Compound, System, Functional, Remark, Result
surface reaction HCOOH_ads → HCOO_ads + H_ads on Mo(110) with 10.7 × 10¹⁴ cm⁻² of preadsorbed O, 1.12 nm² cell, harmonic transition-state theory on optB88-vdW//rev-vdW-DF2, "the same calculation in rev-vdW-DF2 missed its lab check on clean surfaces' barriers; the layer has a lower arrangement that the search missed; counts from the reactant's rearranged layer; the top may be too high, as its layer is in a higher form than the reactant's; any barrier to entering the layer is left out", "log10 γ (reaction probability per gas-phase collision with the surface, no blocking by the layer, 300 °C) -2.3"
reaction Cu(dmap)2* → Cu(CH3N(CH3)CH2C(CH3)O)(dmap)* + H* on Al-terminated θ-CuAl2(001) precovered with 21.9 Cu per nm², "1.83 nm² cell, dmap: 1-dimethylamino-2-propoxide", harmonic transition-state theory on RPBE//rev-vdW-DF2, "the layer has a lower arrangement that the search missed; the barrier may be far too high, as the path may not begin at the reactant's lowest pose; the surface itself rearranges; the layer rearranges into a lower form than its reference; the layer is metastable; may be too fast, as any rise to the separated fragments isn't counted", log10 of the reaction probability per gas-surface collision at 300 °C -0.1
reaction Mo(CO)6* → Mo(CO)5* + CO* on Si-terminated tetragonal MoSi2(112) precovered with 15.7 Si per nm², 1.65 nm² cell, harmonic transition-state theory on RPBE//rev-vdW-DF2, "the barrier may be far too high, as the path may not begin at the reactant's lowest pose; the surface itself rearranges; the layer rearranges into a lower form than its reference; the search may have missed a lower arrangement of the layer; the layer is metastable; the barrier may be far too high, as the top wasn't joined to the reactant; no saddle, as the path falls straight to the products", log10 of the reaction probability per gas-surface collision at 300 °C -8.6
surface reaction CH3CHCH2_ads → CH2CHCH2_ads + H_ads on Ir(211) with 3.7 × 10¹⁴ cm⁻² of preadsorbed O, 1.09 nm² cell, harmonic transition-state theory on RPBE//rev-vdW-DF2, "the barrier may be too high, as the path starts above the reactants' lowest state; any barrier to entering the layer is left out", "log10 γ (reaction probability per gas-phase collision with the surface, no blocking by the layer, 300 °C) -6.8"
reaction Ru(EtCp)(dmpd)* → Ru(cyclo[C(CHCH3)CHCHCHCH])(dmpd)* + H* on Ru(0001) precovered with 1.3 dmpd per nm², "1.59 nm² cell, dmpd: 2,4-dimethylpentadienyl", harmonic transition-state theory on r²SCAN+rVV10//rev-vdW-DF2, "the same calculation in rev-vdW-DF2 missed its lab check on clean surfaces' barriers; any barrier to entering the layer is left out; may be too fast, as any rise to the separated fragments isn't counted", "log10 γ (reaction probability per gas-phase collision with the surface, no blocking by the layer, 300 °C) 0.0"
reaction Rh(acac)3* → Rh(CH3C(O)CHC(CH2)O)(acac)2* + H* on Rh(111) precovered with 3.8 NH per nm², "1.57 nm² cell, acac: acetylacetonate", harmonic transition-state theory on optB88-vdW//rev-vdW-DF2, "the same calculation in rev-vdW-DF2 missed its lab check on clean surfaces' barriers; any barrier to entering the layer is left out; may be too fast, as any rise to the separated fragments isn't counted", "log10 γ (reaction probability per gas-phase collision with the surface, no blocking by the layer, 300 °C) -0.1"
the reaction SiH4* → SiH3* + H* on Si-terminated C54-TiSi2(111) precovered with 10.3 Cl per nm², 1.36 nm² cell, harmonic transition-state theory on rev-vdW-DF2, "this method missed its lab check on clean surfaces' barriers; the layer has a lower arrangement that the search missed; the surface itself rearranges; counts from the reactant's rearranged layer; the top may be too high, as its layer is in a higher form than the reactant's; may include a further rebuilding of the surface", "log10 γ (reaction probability per gas-phase collision with the surface, no blocking by the layer, 300 °C) -10.1"